Calculated properties

Calculations on the Hᵢ defect in cubic AlAs (charge -1, C2v symmetry, local vibrational mode: the highest of 4) with r²SCAN (remark: the cell may be too small) yield a harmonic wavenumber of 1129 1/cm, a vibrational wavenumber in the harmonic approximation using a cell with 64 sites and a single k point of 1135 1/cm and a harmonic LVM frequency ω after D-for-H substitution at the defect of 801 1/cm.
Calculations on the Cᵢ defect in zincblende Si₀.₅Ge₀.₅ [F4̄3m, no. 216] (an ordered alloy, charge -1, Cs symmetry, local vibrational mode: the 2nd highest of 3, mainly a stretch of Ge-C) with r²SCAN yield a harmonic wavenumber of 735 1/cm, a vibrational wavenumber in the harmonic approximation using a cell with 64 sites and a single k point of 726 1/cm and a harmonic frequency with ¹³C substituted for ¹²C at the defect C atom of 711 1/cm.
With r²SCAN+rVV10, we obtain for the band of the bend of NH bonded to two Si (the lower in wavenumber of 2 such; one mode per cell) at the reacting site before the step N-H* + SiMe3Cl → N-SiMe2Cl* + CH4 on β-Si3N4(0001) with 6.0 NH2 and 6.0 NH per nm² (1.5 nm² cell) (remark: such values missed their lab check in r2SCAN+rVV10; less sure, as it couples to atoms that were held) a harmonic wavenumber of 772 1/cm.
With PBEsol, we obtain for the Hᵢ–P_Ge pair in diamond-cubic Ge (at the measured lattice, charge 0, C3v symmetry, local vibrational mode: the highest of 4, mainly a stretch of Ge-H) (remark: the structure may be metastable in r2SCAN) a vibrational wavenumber in the harmonic approximation using a cell with 64 sites and a single k point of 1586 1/cm.
With HSE06 at r²SCAN's lattice, we obtain for the Nᵢ defect in diamond cubic Si (charge -1, C2 symmetry, local vibrational mode: the highest of 2, an asymmetric Si-N-Si stretch) a vibrational wavenumber in the harmonic approximation using a cell with 64 sites and a single k point of 1204 1/cm.
Calculations on the band of the torsion of OH bonded to Si (one mode per cell) at the reacting site after the step O-H* + Si(nPr)(OMe)3 → O-Si(nPr)(OMe)2* + MeOH on hydroxylated α-cristobalite SiO₂(101) (single silanols, 4.9 OH/nm²) (1.6 nm² supercell) with r²SCAN+rVV10 (remark: such values missed their lab check in r2SCAN+rVV10; the product may have lower forms) yield a harmonic wavenumber of 841 1/cm.
Calculations on gaseous SnOBr⁺ (singlet, rearranged, cation of: bromooxotin) with ωB97X-D3(BJ) yield a harmonic frequency ω_1 (of 3 modes, lowest first) of 156 1/cm, a harmonic frequency ω_2 (of 3 modes, lowest first) of 601 1/cm and a harmonic frequency ω_3 (of 3 modes, lowest first) of 654 1/cm.
Calculations on gaseous ScO(OH) (name: hydroxooxoscandium) with ωB97X-D3(BJ) yield a harmonic frequency ω_1 (of 6 modes, lowest first) of 174 1/cm, a harmonic frequency ω_2 (of 6 modes, lowest first) of 432 1/cm, a harmonic frequency ω_3 (of 6 modes, lowest first) of 475 1/cm, a harmonic frequency ω_4 (of 6 modes, lowest first) of 667 1/cm, a harmonic frequency ω_5 (of 6 modes, lowest first) of 987 1/cm and a harmonic frequency ω_6 (of 6 modes, lowest first) of 3979 1/cm.
With HSE06 at r²SCAN's lattice, we obtain for Sc on Al's site next to interstitial H in wurtzite AlN [P63mc] (charge +1, Cs symmetry, local vibrational mode: the 2nd highest of 3, a bend or wag of H across its bond to N) a harmonic wavenumber of 1000 1/cm.
Calculations on the Nᵢ defect in beta-Ga₂O₃ [C2/m, no. 12] (charge 0, at a 3-fold site of O, C1 symmetry, local vibrational mode: the only one, mainly a stretch of O-N) with r²SCAN (remark: its lab check passed, but had no case like this) yield a harmonic wavenumber of 1252 1/cm, a harmonic vibrational frequency with the defect's ¹⁴N replaced by ¹⁵N of 1230 1/cm and a harmonic LVM frequency with one ¹⁶O located 1.33 Å from the defect N replaced by ¹⁸O of 1218 1/cm.
With ωB97X-D3(BJ), we obtain for gaseous TiCl2I (name: dichloroiodotitanium) a harmonic frequency ω_1 (of 6 modes, lowest first) of 74 1/cm, a harmonic frequency ω_2 (of 6 modes, lowest first) of 78 1/cm, a harmonic frequency ω_3 (of 6 modes, lowest first) of 88 1/cm, a harmonic frequency ω_4 (of 6 modes, lowest first) of 272 1/cm, a harmonic frequency ω_5 (of 6 modes, lowest first) of 456 1/cm and a harmonic frequency ω_6 (of 6 modes, lowest first) of 512 1/cm.
Calculations on the Nᵢ–Sn_Hf pair in monoclinic HfO₂ (charge 0, at a 3-fold site of O, C1 symmetry, local vibrational mode: the only one, mainly a stretch of O-N) with r²SCAN (remark: its lab check passed, but had no case like this) yield a harmonic wavenumber of 1181 1/cm, a harmonic vibrational frequency with the defect's ¹⁴N replaced by ¹⁵N of 1161 1/cm and a harmonic LVM frequency with one ¹⁶O located 1.33 Å from the defect N replaced by ¹⁸O of 1148 1/cm.
With ωB97X-D3(BJ), we obtain for gaseous Hf(OH) (name: hydroxohafnium) a harmonic frequency ω_1 (of 4 modes, lowest first) of 211 1/cm, a harmonic frequency ω_2 (of 4 modes, lowest first) of 224 1/cm, a harmonic frequency ω_3 (of 4 modes, lowest first) of 714 1/cm and a harmonic frequency ω_4 (of 4 modes, lowest first) of 4011 1/cm.
With PBEsol at r²SCAN's lattice, we obtain for the Hᵢ–N_O pair in zincite (ZnO) (charge 0, Cs symmetry, local vibrational mode: the 2nd highest of 3, a bend or wag of H across its bond to N) a harmonic wavenumber of 801 1/cm.
Calculations on interstitial C next to interstitial O in 4H-SiC [P63mc] (4H polytype, charge +2, Cs symmetry, local vibrational mode: the 2nd highest of 6 found about its light atoms) with PBEsol at r²SCAN's lattice (remark: further local modes may be missing) yield a harmonic wavenumber of 1088 1/cm.
Calculations on the band of the P-H stretch of PH bonded to two In and P (4 modes per cell) on InP(100)-(2×2), ending in P dimers with one H each (1.4 nm² supercell) with PBEsol yield an intensity-weighted mean harmonic frequency of 2321 1/cm.